Task: estimate the r2SCAN+D3(BJ) result for P substituting for Se (next to 3 Zr) in HfZrS2Se2 (space group P2/m) (1 in 8).
Answer: unit-cell edge length a 6.408 Å, b lattice parameter 3.701 Å, c-axis length 11.95 Å, average nearest-neighbor distance at the 3-coordinate dopant site 2.561 Å and relative variation of the volume per atom -1.893 %

Q: What does B3PW91 give for an In dopant on a B site (site 2 of 2) in Al2B3N5 (space group No. 119) (doped with 6.67% indium)?
A: The calculated widest gap in the density of states around EF is 4.226 eV and the calculated occupied-unoccupied gap is 4.226 eV.